Calculated properties

| Formula | Case | Theory | Remark | Result |
|---|---|---|---|---|
| bare (110)-oriented tantalum surface | surface Ta atom (bonded to 10 Ta, and to F of the adsorbate; level with the adsorbate-free surface's top heavy atom; one of 5 alike) beside reacted ClF3 (split into Cl (on Ta) and 3 × F (on Ta)), 0.81 nm⁻² coverage | r2SCAN ΔSCF on r2SCAN+rVV10 geometries | its lab check passed, but had no case like this; other products may be lower | Ta 4f7/2 core-level binding energy (CLBE, Fermi-level reference, aligned to one measured peak) 22.15 eV; Ta 4f7/2 BE shift from the substrate signal 0.58 eV; Ta 4f7/2 core-level shift excluding final-state screening, relative to the same line of the substrate 0.69 eV; core-hole screening contribution to the Ta 4f7/2 BE shift relative to the substrate signal -0.11 eV |
| bare (-111) surface of monoclinic HfO2 | Ta atom (in F4Ta; bonded to 4 F, and to 3 O of the surface) of reacted TaF5 (split into F4Ta (on Hf and O) and F (on Hf)), 0.76 nm⁻² coverage | PBEsol ΔSCF on r2SCAN+rVV10 geometries | its lab check passed, but had no case like this; its calibration, in a metal, may not carry over; other products may be lower; less sure for a transition metal in a compound | Ta 4f7/2 binding energy (referenced to the vacuum level of the adsorbate-free surface, calibrated to one measured line) 31.93 eV |